Compound & Space group & Method & Remark & V/N [A^3/atom] \\
\hline
orthorhombic SnAl$_3$Zn$_4$Ca$_2$ & C222 & DFT (PBEsol) & doubtful: it relaxed to a cell whose proportions differ from the given one's by over 8% & 19 \\